Simulation summary

compound & space group & case & method & remark & result \\
\hline
Mo$_{3}$Si$_{2}$ & No. 127 & - & PBEsol & - & bulk elastic modulus 243 GPa \\
ordered PbS$_{0.5}$Se$_{0.5}$ & - & isolated sheet, biaxial in-plane strain ε = -0.8% & PBEsol & - & mean nearest-neighbour (NN) spacing 2.726 Å; thickness between the outermost atoms 2.789 Å; smallest first-neighbour distance of sulfur 2.674 Å; maximum distance from S to its first-shell neighbors 2.993 Å \\
Zn$_{2}$GaBiO$_{6}$ & No. 146 & - & r²SCAN & - & V/N 11 Å³ per atom \\
Pb$_{4}$BeS$_{4}$Te & No. 87 & - & MACE-MPA-0 (machine-learned potential) & - & stiffness matrix element C44 3.45 GPa; ν$_{VRH}$ 0.356 \\
ordered Cu$_{2}$In$_{0.5}$Al$_{0.5}$ & No. 12 & - & PBEsol+D3(BJ) & - & theoretical band gap 0.0 eV \\
CrPt & No. 51 & biaxially strained by -3% in the (001) plane & PBEsol & - & V/N 13 Å³ per atom \\
Cu$_{2}$CoTiSe$_{4}$ & No. 121 & - & PET-OMat-S (machine-learned potential) & - & lowest zone-centre optic mode frequency (negative when imaginary) 52.11 cm^-1 \\
CrPt$_{2}$Ni & No. 119 & - & r²SCAN & - & density of states within about 0.4 eV of the Fermi energy 1.047 states/eV per atom; electron spin polarization in an energy window around E$_{F}$ -17.85 %; largest local spin magnetic moment μ$_{spin}$ 3.156 μ_B \\
In3GaAl3P7 & R3m & -1% biaxial strain in the (0001) plane & r²SCAN & - & theoretical smallest direct gap 1.597 eV \\
Nb$_{2}$HfTaC$_{2}$N$_{2}$ & No. 12 & - & HSE06 & - & theoretical band gap 0.0 eV \\
VFe3 & I4/mmm & - & PBEsol+SOC & doubtful & magnetic moment 1.4 μB per atom \\
InAl$_{4}$N$_{2}$P$_{3}$ & No. 160 & biaxially strained by +1% in the (0001) plane & B1WC & - & theoretical band gap 0.7 eV \\
TiFe$_{3}$Cd$_{2}$ & No. 123 & - & r2SCAN-L & doubtful & density of states within about 0.2 eV of the Fermi energy 0.789 states/eV per atom; electron spin polarization in an energy window around E$_{F}$ -43.01 %; largest local spin magnetic moment μ$_{spin}$ 2.744 μ_B \\
GeSbS & No. 12 & - & SCAN+rVV10 & - & theoretical band gap 0.0 eV \\
CO2 & P42/mnm & at 2 GPa & SevenNet-l3i5+D3(BJ) (machine-learned potential) & - & lowest zone-centre optic mode frequency (negative when imaginary) 91.10 cm^-1 \\
KWOsO$_{6}$ & No. 149 & - & r²SCAN & - & enthalpy of formation -1.8 eV atom⁻¹ \\
Sc$_{2}$Ni$_{2}$Ge$_{3}$ & No. 63 & - & PET-OMat-S (machine-learned potential) & - & V/N 16 Å³ per atom \\
AuCuBr$_{6}$ & No. 148 & biaxially strained by -1% in the (0001) plane & r²SCAN & - & V/N 27 Å³ per atom \\
ScZrTaO$_{6}$ & No. 102 & under +2.25% shear between [001] and [110] & PBEsol & - & direction-averaged hole mass m$_{h}$ (harmonic mean) 2.039 m_e; E(ε) − E(0) 1.659 meV per atom; shear stress 2.106 GPa \\
Zr$_{4}$SiCdC$_{2}$ & No. 187 & - & PET-MAD-S 1.6 (machine-learned potential) & - & lowest zone-centre optic mode frequency (negative when imaginary) 61.18 cm^-1 \\
KAlO$_{2}$ & No. 61 & biaxially strained by -1.6% in the (001) plane & PBEsol & - & E(ε) − E(0) 2.260 meV per atom; half-trace of the in-plane stress tensor (compression negative) -1.612 GPa \\
BaAs$_{3}$ & No. 12 & uniaxial [001] strain of +1% & AM05 & - & density of states within about 0.2 eV of the Fermi energy 0.117 states/eV per atom; E(ε) − E(0) 0.452 meV per atom; σ$_{uniaxial}$ (tensile > 0) 0.487 GPa \\
ordered Ge$_{0.5}$Sn$_{0.5}$STe & No. 164 & - & rev-vdW-DF2 & - & V/N 25 Å³ per atom \\
PbCa2NP & P4/mmm & - & LDA (VWN) & - & theoretical band gap 0.0 eV \\